Calculated properties

We ran r2SCAN+rVV10 on orthorhombic ScCdCsSe3 (space group Cmcm, #63) and found that its V/N is 29.1 Å^3/atom.